DFT results

BaBi2O6 [Fddd], mobile electrons by HSE06 with spin–orbit coupling => Seebeck coefficient at 300 K (doping 1e+18 per cm³) -392 μV/K, Seebeck coefficient at 300 K (doping 1e+19 per cm³) -202 μV/K, Seebeck coefficient at 300 K (doping 1e+20 per cm³) -64 μV/K